Computed values

Crystal & Symmetry & Case & Method & Spin density integrated over the atom's Voronoi cell [electrons] \\
\hline
monoclinic hafnium dioxide & - & Ti-on-Hf substitution next to a S-on-O substitution, charge -1, spin 1/2, on the O site with 3 Hf at a mean 2.08 Å, about C1 symmetry, nucleus: Hf with 7 O at 2.04 to 2.25 Å, 3.24 Å from the atom with the most spin & r2SCAN on HSE06 geometries & 0.006 \\
3C-SiC & F-43m & Mn on Si's site, 3C polytype, charge -1, spin 2, about Cs symmetry, nucleus: Si with 4 C at 1.86 to 1.90 Å, 3.07 Å from the atom with the most spin, mean of 4 alike, the lower in isotropic coupling's size of 2 such & DD-PBE0 on HSE06 geometries & 0.017 \\